Computed values

With PBEsol+DMFT at 600 K with J = 0 eV and a fixed double counting, we obtain for Heusler Co₂NbGa (j: 0.0, double counting: fixed, bands: pbesol, kelvin: 600) a magnetic ions' share of the states at the poorer edge of the gap by DMFT, taken as 0 if there is no gap or a wide band sets it of 0.00 %.
Calculations on Zn2GeS4 [Pmn21] with DFT (r2SCAN) yield a formation energy of -0.72 eV/atom.